r²SCAN+rVV10 predicts that fcc Au (111)/cubic InAs (111)A has a shortest film–substrate distance of 2.44 Å and an interfacial dipole energy of 0.353 eV.
r²SCAN+rVV10 with HSE06 band edges gives monoclinic As2Se3 (010) with a cubic KCl (110) overlayer a VBM of KCl relative to As2Se3 of -1.73 eV and a CBM of KCl relative to As2Se3 of 2.90 eV.
HSE06 with spin–orbit coupling gives an AlGaN (62.5% Al)/AlN heterostructure on a (10−10) Al0.5625Ga0.4375N substrate a CBM of AlN relative to Al0.625Ga0.375N of 0.533 eV, a calculated E_g(Al0.625Ga0.375N) of 4.60 eV and a calculated E_g(AlN) of 5.50 eV.
r²SCAN+rVV10 with HSE06 band edges gives the cubic AuZn (100)/hexagonal GaN (10-10) contact (remark: this method failed a lab check: a barrier's change between two metals on one substrate) a Schottky barrier to the conduction band of 1.55 eV and a Schottky barrier to the valence band of 1.65 eV.
r²SCAN+rVV10 with HSE06 band edges gives zinc-blende ZnTe (110) with a hexagonal Si3N4 (11-20) overlayer a VBM of Si3N4 relative to ZnTe of -2.47 eV and a CBM of Si3N4 relative to ZnTe of 1.29 eV.
r²SCAN+rVV10 predicts that the 1L-GeSe/TaC (100) interface has a rigid work of separation of 0.873 J/m2, a vertical separation d_z at the interface of 2.94 Å, a contact work function of 3.65 eV and a vacuum level with the sheet relative to that without it of 0.207 eV.
r²SCAN+rVV10 with HSE06 band edges predicts that HfSiO4 (101) with a Ni (001) overlayer has a Schottky barrier to the conduction band of 3.52 eV.
r²SCAN+rVV10 gives cubic GaAs (110)/orthorhombic BaPdS2 (010) an ideal work of separation (W_sep) of 0.538 J/m2, a shortest film–substrate distance of 2.47 Å and an interfacial dipole energy of 2.03 eV.
r²SCAN+rVV10 with HSE06 band edges predicts that Pnma CaZrO3(010) on P4mm PbTiO3(100) has a VBM of CaZrO3 relative to PbTiO3 of -1.28 eV and a CBM of CaZrO3 relative to PbTiO3 of 1.49 eV.
HSE06 gives orthorhombic ZnInNS in Pca21 (carriers: electrons) a minimum vertical separation between the two lowest conduction bands near the CBM (HSE06, up to 5 eV) of 2.26 eV.
r²SCAN+rVV10 with HSE06 band edges gives the cubic TiN (100)/rhombohedral BaSnF6 (11-20) contact (remark: this method failed a lab check: a barrier's change between two metals on one substrate) a Schottky barrier to the conduction band of 1.01 eV and a Schottky barrier to the valence band of 6.74 eV.
r2SCAN predicts that orthorhombic zinc manganese oxide Zn2MnO3 in Cmc21 has a shear modulus of 34 GPa and a modulus of elasticity of 93 GPa.